TaS2 (P-3m1) by DFT-PBE -> net magnetic moment 0.00 μB/atom